Calculated properties

ScAlN2 (P4/nmm); r²SCAN; average volume per atom: 10 A^3/atom
PtCu3 (Pm-3m), -0.75% biaxial strain in the (111) plane; SevenNet-l3i5 (machine-learned potential); average volume per atom: 13 A^3/atom